DFT results

compound, case, functional, remark, equilibrium charge state for EF = E_VBM of a-Al2O3 [e], thermodynamically stable charge state for EF at the a-Al2O3 CBM [e]
oxygen vacancy near the a-Al2O3/a-SiO2 interface, "distance to interface 1 = 3.7 Å, in a-Al2O3, Al coordination number 3", r²SCAN, one site in one model; shallow levels aren't counted; includes a wider rearrangement of the stack; a lower structure may be missing, 2, 0.00